When Sr2PbS4 (P21/m) (in the Sr2GeS4 lattice) is calculated with DD-PBE0, the theoretical smallest valence-to-conduction band gap at the same k-point is 2.102 eV. We ran optB88-vdW on LaPd4Au (Cmmm) and found that its density of states within about 0.2 eV of the Fermi energy is 0.486 states/eV per atom. We ran r²SCAN on Nb3VSi2C2 (P3m1) and found that its density of states within about 0.2 eV of the Fermi energy is 0.357 states/eV per atom. When NbAs2 (C2/m) (-1.5% (100) biaxial strain) is calculated with GGA-PBEsol, the frequency of the lowest Γ-point optical mode (negative values denote imaginary frequencies) is 131.2 1/cm. We ran r²SCAN on MgNa2SiSe4 (I-42m) (in the MgAg2SiSe4 lattice) and found that its frequency of the lowest Γ-point optical mode (negative values denote imaginary frequencies) is 44.46 1/cm. When SrPt2ZnGa (I-4m2) is calculated with PBEsol+SOC, the density of states within about 0.2 eV of the Fermi energy is 0.443 states/eV per atom. We ran r2SCAN+D3(BJ) on Re3S3SeTe2 (Cm) and found that its net spin moment is 0.11 μB/atom. We ran GGA-PBEsol on RbIO3 (R3m) (in the KIO3 lattice) and found that its ε_s is 8.6. We ran HISS on V2MoCr (Fm-3m) (under uniaxial strain of +1.5% in the [110] direction, other dimensions fixed) and found that its density of states within about 0.2 eV of the Fermi energy is 0.666 states/eV per atom, its ⟨v_F⟩ is 6.176 10⁵ m/s, its strain energy per atom is 17.64 meV atom⁻¹ and its stress along the uniaxial loading direction (positive for tension) is 1.483 GPa. We ran r²SCAN on CsLaS2 (P63/mmc) and found that its polycrystalline shear modulus in the Voigt-Reuss-Hill approximation is 21.18 GPa, its polycrystalline Young's modulus (Hill) is 53.78 GPa, its c11 is 71.18 GPa, its c12 is 26.42 GPa and its c13 is 22.37 GPa. We ran vdW-DF-cx on AgI3 (R-3m) (remark: doubtful: it relaxed to a cell whose proportions differ from the given one's by over 8%) and found that its formation energy per atom is -0.60 eV/atom. When CaZn2WO6 (R3) is calculated with r²SCAN, the ε_s is 19.6. When Pt8Pd2ZnHg (I4/mmm) is calculated with GGA-PBEsol, the formation energy per atom is -0.08 eV/atom. When Mg6NbV2Pb3 (C2/m) (on the lattice of Mg6Ti2NbPb3) is calculated with HSE, the theoretical E_gap is 0.00 eV. When Cr4In (I4/m) is calculated with GGA-PBEsol, the frequency of the lowest Γ-point optical mode (negative values denote imaginary frequencies) is 171.7 1/cm. When BiSAt (P21/m) (under uniaxial strain of +4.5% in the [100] direction) is calculated with PBE0, the theoretical E_gap is 2.65 eV.